{"compound": "Pb2SnGeCl8", "space_group": "P2/m", "method": "optB88-vdW", "electron band mass [m₀]": 0.52}
{"compound": "Pb3HfZrTiO9", "space_group": "P3m1", "method": "WC", "remark": "doubtful", "electron band mass [m₀]": 1.34}
{"compound": "Ga4Al2AsP5", "space_group": "P1", "method": "PBEsol+D3", "remark": "doubtful", "electron band mass [m₀]": 0.33}
{"compound": "cesium lithium gold sulfide (CsLi2AuS2)", "space_group": "C2/m", "method": "rev-vdW-DF2", "remark": "doubtful", "electron band mass [m₀]": 0.56}
{"compound": "titanium zirconium tin oxide (Ti2ZrSnO8)", "space_group": "I-4", "method": "WC", "electron band mass [m₀]": 1.11}
{"compound": "titanium vanadium oxide (Ti3VO8)", "space_group": "Cm", "method": "DFT-r2SCAN", "remark": "doubtful: the gap is so narrow that the bands may be inverted", "electron band mass [m₀]": 1.57}
{"compound": "WMoS2Se2", "space_group": "Cm", "system": "isolated sheet, 2 layers", "method": "TPSS", "remark": "doubtful", "electron band mass [m₀]": 0.83}
{"compound": "LuTaO4 (lutetium tantalate)", "space_group": "P2/c", "method": "DFT-PBEsol", "remark": "doubtful", "electron band mass [m₀]": 1.59}